Simulation summary

the reaction Ru(EtCp)(dmpd)* → Ru(dmpd)* + (EtCp)* on Ru(0001) precovered with 3.8 NH per nm² (1.59 nm² cell, dmpd: 2,4-dimethylpentadienyl) was studied in harmonic transition-state theory on RPBE//rev-vdW-DF2 (remark: the saddle is mainly another motion than the bond's breaking; may be too fast, as any rise to the separated fragments isn't counted; the reactant is unbound in this method, so this means little), where its log10 k_fwd (s⁻¹) at 200 °C equals 0.0, its log10 k_fwd (s⁻¹) at 300 °C equals 2.3 and its log10 k_fwd (s⁻¹) at 400 °C equals 3.9.